First-principles data

At the MACE-MPA-0 (machine-learned potential) level, ordered Sr₀.₅Ca₀.₅Zr₀.₅Ti₀.₅O₃ (No. 113) shows an energy of formation of -3.31 eV/atom.
At the vdW-DF-cx level, SnSeTe (P-3m1) shows an energy of formation of -0.17 eV/atom.
According to PBE, Fe1 Ru1 Si4 (No. 123) has an energy of formation of -0.27 eV/atom.
According to PBE, Ag1 Cu1 Pt1 Sn1 (No. 216) has an energy of formation of -0.11 eV/atom.
According to PBE, Co3 Fe2 Pt1 (No. 65) has an energy of formation of -0.02 eV/atom.
At the PET-MAD-S 1.6 (machine-learned potential) level, YSc4BN6 (P3m1) shows an energy of formation of -1.52 eV/atom.
According to RPBE, WMoO6 (Amm2) (remark: doubtful: it includes the strain energy of another functional's geometry) has an energy of formation of -1.90 eV/atom.
At the PBEsol level, C1 W1 Zr1 (No. 156) shows an energy of formation of -0.39 eV/atom.